DFT results

rVV10 predicts that a two-dimensional crystal of Li₂ThBr₆ (space group P-31m) (1 layer) has an energy of cleavage of 0.2 J m-2.
LDA predicts that the (110) surface of MgIrRhAl (space group F-43m) (4.3 Å film) has a WF of 4.7 eV.
r2SCAN+D3(BJ) gives a two-dimensional crystal of 4Hb-tantalum disulfide (space group P6₃/mmc) (1 layer) a mean nearest-neighbour (NN) spacing of 2.467 Å, an out-of-plane distance between the outermost atoms of 3.033 Å and an a-axis lattice constant of 3.371 Å.
LDA gives a neutral S vacancy defect (site 8 of 8) in MgCd₄Zn₃S₈ (space group Cm) (32-atom cell, from the pure elements) (remark: doubtful: it includes the strain energy of another functional's geometry) a formation energy of 3.2 eV.